HgK2Br3Cl (Cm) was studied in r2SCAN meta-GGA, where its max. Γ phonon freq. (computed cell) equals 246.9 cm⁻¹. BiSb3SeTe5 (Cm) was studied in r²SCAN+D3(BJ), where its max. Γ phonon freq. (computed cell) equals 173.4 cm⁻¹ and its E_mix (ref. Sb4SeTe5 and Bi4SeTe5, both C2/m) equals 4.008 meV per atom. Ga2Ni2YMg (C2/m) was studied in PET-OMat-S (machine-learned potential), where its max. Γ phonon freq. (computed cell) equals 291.1 cm⁻¹. In4AgAu (P4/mmm) was studied in MACE-MPA-0 (machine-learned potential), where its max. Γ phonon freq. (computed cell) equals 133.9 cm⁻¹. Ca3Sr2BaAs6 (R32) was studied in r2SCAN meta-GGA, where its max. Γ phonon freq. (computed cell) equals 229.9 cm⁻¹ and its E_mix (ref. BaCaAs2 and SrCaAs2, both P-6m2) equals 6.839 meV per atom. ZrS2 (C2/m) was studied in r²SCAN+D3(BJ), where its max. Γ phonon freq. (computed cell) equals 353.9 cm⁻¹. Within r2SCAN meta-GGA, In3AlGa3SbAs6 (Cm) is found to have a max. Γ phonon freq. (computed cell) of 341.2 cm⁻¹ and an E_mix (ref. In3Ga4SbAs6 and In3Al4SbAs6, both Cm) of -0.495 meV per atom. Within HSE06 hybrid DFT, BiY3O4Se2 (Amm2) is found to have a max. Γ phonon freq. (computed cell) of 602.7 cm⁻¹ and an E_mix (ref. Bi2O2Se and Y2O2Se, both I4/mmm) of 1.631 meV per atom. TiK2F4Cl2 (C2/m) was studied in HSE06 hybrid DFT, where its max. Γ phonon freq. (computed cell) equals 601.6 cm⁻¹. Within EAM (force field), Mg4PdAu3Al2 (C2) (remark: doubtful: it relaxed to a cell whose proportions differ from the given one's by over 8%) is found to have a max. Γ phonon freq. (computed cell) of 283.1 cm⁻¹ and an E_mix (ref. Mg2Pd2Al and Mg2Au2Al, both Immm) of -1.634 meV per atom. Within HSE06 hybrid DFT, MnCaSiCO6 (R3) is found to have a max. Γ phonon freq. (computed cell) of 1416 cm⁻¹, a maximum spin magnetic moment on a single atom of 4.452 μB and an E_mix (ref. CaMnC2O6 and CaMnSi2O6, both R-3) of 32.96 meV per atom. Mg3HgSe4 (Amm2) was studied in r2SCAN meta-GGA, where its max. Γ phonon freq. (computed cell) equals 313.0 cm⁻¹. PdTa (P4/mmm) was studied in SevenNet-0 (machine-learned potential), where its max. Γ phonon freq. (computed cell) equals 160.3 cm⁻¹. Sc8SiC5 (I-4) was studied in r2SCAN meta-GGA, where its max. Γ phonon freq. (computed cell) equals 600.5 cm⁻¹ and its E_mix (ref. Sc4C3 and Sc4Si3, both I-43d) equals 116.9 meV per atom. Within rVV10, PtSnS2Se2 (P2/m) is found to have a max. Γ phonon freq. (computed cell) of 282.8 cm⁻¹. Within GFN1-xTB (tight binding), Ge4SnSi2C (Pm) is found to have a max. Γ phonon freq. (computed cell) of 512.8 cm⁻¹. Within SevenNet-0 (machine-learned potential), Ag2CuC3N3Se3 (Cm) is found to have a max. Γ phonon freq. (computed cell) of 2164 cm⁻¹. Within r2SCAN meta-GGA, Zn4STe3 (Pmm2) is found to have a max. Γ phonon freq. (computed cell) of 284.3 cm⁻¹. Hg3K3Rb3TeSe2 (Imm2) was studied in DFT (PBEsol), where its max. Γ phonon freq. (computed cell) equals 123.0 cm⁻¹ and its E_mix (ref. RbKHgTe and RbKHgSe, both F-43m) equals -1.518 meV per atom. STe2 (Fmmm) was studied in r²SCAN+D3(BJ), where its max. Γ phonon freq. (computed cell) equals 214.8 cm⁻¹. Within r2SCAN meta-GGA, CdZnAl3InO8 (Cm) is found to have a max. Γ phonon freq. (computed cell) of 784.4 cm⁻¹ and an E_mix (ref. CdZnIn4O8 and CdZnAl4O8, both R3m) of 54.85 meV per atom. Within PET-OMat-S (machine-learned potential), Zn2SSe (Cm) is found to have a max. Γ phonon freq. (computed cell) of 288.8 cm⁻¹. Within r2SCAN meta-GGA, Cd4BeSTe4 (Imm2) is found to have a max. Γ phonon freq. (computed cell) of 453.1 cm⁻¹. Sn2Ag (I4/mcm) was studied in HISS (remark: doubtful: differences from other cells or methods may come from unequal k-meshes, smearings or other settings), where its max. Γ phonon freq. (computed cell) equals 148.9 cm⁻¹. Within r2SCAN meta-GGA, Al2Ag2Se2TeS (P1) is found to have a max. Γ phonon freq. (computed cell) of 409.8 cm⁻¹ and an E_mix (ref. AgAlSeTe and AgAlSeS, both Cc) of 9.524 meV per atom. AsSeI (P21/m) was studied in HSE06+D3(BJ), where its max. Γ phonon freq. (computed cell) equals 262.4 cm⁻¹. TaNb2 (C2/m) was studied in SevenNet-l3i5 (machine-learned potential), where its max. Γ phonon freq. (computed cell) equals 201.9 cm⁻¹. Within r2SCAN meta-GGA, BaAgO4 (P-1) is found to have a max. Γ phonon freq. (computed cell) of 1213 cm⁻¹. Within r²SCAN+rVV10, SnZrHf2S8 (C2/m) is found to have a max. Γ phonon freq. (computed cell) of 337.1 cm⁻¹. Sn2CaSe2S (Amm2) was studied in DFT (PBEsol), where its max. Γ phonon freq. (computed cell) equals 210.5 cm⁻¹. Within HSE06 hybrid DFT, CaLaPS (R3m) is found to have a max. Γ phonon freq. (computed cell) of 278.3 cm⁻¹. Within r²SCAN+D3(BJ), Rh3P3ICl5 (P31m) is found to have a max. Γ phonon freq. (computed cell) of 607.9 cm⁻¹ and an E_mix (ref. RhPCl2 and RhPI2, both P3m1) of 6.014 meV per atom.